First-principles data

| compound | space group | case | method | remark | result |
|---|---|---|---|---|---|
| intermetallic RuRh2Co | P4/mmm | neutral missing Rh atom, relative to the pure elements, supercell of 32 atoms | SevenNet-0 (machine-learned potential) | - | defect formation energy 1.27 eV |
| vanadium silver oxide V2AgO6 | P-1 | neutral missing Ag atom, supercell size: 36 atoms | DFT (PBEsol) | - | mean outward shift of the defect site's first shell of neighbours 0.175 Å; largest shift of a host atom 0.254 Å |
| rubidium iron sulfide RbFeS2 | C2/c | (001) face, t_film = 4.8 Å | DFT (PBEsol) | - | surface energy 0.56 J/m2 |
| iridium platinum germanide Ir3PtGe4 | Pm | neutral missing Ir atom (site 1 of 3), relative to the pure elements, supercell of 32 atoms | BLYP | doubtful: it includes the strain energy of another functional's geometry | defect formation energy -0.28 eV |
| tribarium tungstate (Ba3WO6) | C2/m | - | DFT (PBEsol) | - | calculated band gap 2.60 eV |
| B3P2As | P3m1 | (11-20) surface, 9.8 Å film | DFT (PBEsol) | - | calculated band gap 0.35 eV |
| tantalum iridium silicide TaIrSi | Pnma | neutral antisite Ir on the Si sublattice, relative to the pure elements, supercell of 24 atoms | r2SCAN+SOC | doubtful: it includes the strain energy of another functional's geometry | defect formation energy 2.24 eV |
| intermetallic SrMg2Ag | - | (001) thin film, thickness ≈ 13 Å | MS-PBEl | doubtful | density of states within about 0.2 eV of the Fermi level 0.557 states/eV per atom |
| ordered HfS0.4Se1.2Te0.4 | P3m1 | neutral interstitial O atom, supercell size: 45 atoms | HSE06+D3(BJ) | doubtful: the average over energy may be far from the value at the Fermi level itself, and can even change the other way | density of states within about 0.4 eV of the Fermi level 0.116 states/eV per atom |
| Cs2PbCrCl6 | I4/m | Au substituting for Pb, 1 in 4 | DFT (PBEsol) | - | lattice constant a 7.422 Å; lattice constant c 10.38 Å; mean distance from the doped site to its 6 nearest neighbours 2.751 Å; change in volume per atom -1.865 % |
| Cd3Hg3Zn2Se8 | Cmm2 | P substituting for Se (next to 2 Cd, 1 Hg and 1 Zn), 1 in 16 | DFT (PBEsol) | - | substitution energy 1.64 eV |
| palladium sulfide Pd5S2 | C2/c | (001) face, t_film = 13.4 Å | hybrid DFT (HSE06) | - | work function 5.18 eV |
| intermetallic TiNi2Cu | P4/mmm | Pt dopant on a Ni site, 25% Pt doping | DFT (r2SCAN) | - | lattice constant a 3.099 Å; lattice constant c 5.288 Å; mean distance from the doped site to its 10 nearest neighbours 2.604 Å; change in volume per atom 5.784 % |
| intermetallic La2Ni2Ga (010) surface | C2/c | t_film = 5.5 Å | hybrid DFT (HSE06) | - | density of states within about 0.2 eV of the Fermi level 0.539 states/eV per atom |
| palladium lead fluoride PdPbF6 | R-3m | - | DFT (PBEsol) | - | shear modulus (Hill average) 16.46 GPa; Young's modulus (Hill average) 45.37 GPa; elastic constant C11 68.19 GPa; elastic constant C12 53.60 GPa; elastic constant C13 47.99 GPa |
| TeSe2 | C2 | - | r2SCAN+D3(BJ) | - | volume 29.0 Å³/atom |
| Ga6AlP3As4 | Cm | Ti dopant on a Ga site (site 3 of 6), 1 out of 18 | AM05 | - | net spin moment of the cell 1 μB; largest spin moment on one atom 0.835 μB |
| intermetallic ScSn3 | P63/mmc | - | PET-MAD-S 1.6 (machine-learned potential) | - | volume 24.3 Å³/atom |
| K3Cl2I (11-20) surface | P-3m1 | t_film = 6.9 Å | hybrid DFT (HSE06) | - | calculated smallest direct gap 4.374 eV |
| intermetallic CoAl4 | I4/mmm | neutral missing Al atom (13-fold site), supercell of 25 atoms, under cobalt-rich conditions | MACE-MPA-0 (machine-learned potential) | - | defect formation energy 1.59 eV |
| intermetallic MnPt2Cu6 | C2/m | - | LDA+SOC | not the ground state | density of states within about 0.2 eV of the Fermi level 0.400 states/eV per atom; largest spin moment on one atom 3.231 μB; largest orbital moment on one atom, in size 0.032 μB |
| NbWO4 | I41md | neutral Nb vacancy, 36-atom cell | r2SCAN+SOC | - | density of states within about 0.4 eV of the Fermi level 0.304 states/eV per atom |
| intermetallic Ta2NiAl3 | R-3m | - | hybrid DFT (HSE06) | - | density of states within about 0.4 eV of the Fermi level 0.346 states/eV per atom |
| intermetallic ScZrAl | I4mm | Hf dopant on a Zr site, 1 out of 9 | DFT (PBEsol) | - | substitution energy 0.08 eV |